Simulation summary

compound  system  method  remark  QCC C_Q for In-115 [MHz]
reduced-density amorphous InGaZnO4 (ρ = 4.75 g cm⁻³)  In atom (bonded to 4 O; 3.88 Å from the defect) at interstitial H (charge -1; as a hydroxyl; nearest metals Zn at 2.6 Å, In at 2.8 Å, In at 2.8 Å, Zn at 2.9 Å and Zn at 3.1 Å)  LAK on r²SCAN geometries  such values missed their lab check, which had only other elements; a learned potential made the glass; it may ionize in a larger cell; metals trap two of the electrons, and in HSE06 such forms are almost never as stable as charge +1  -268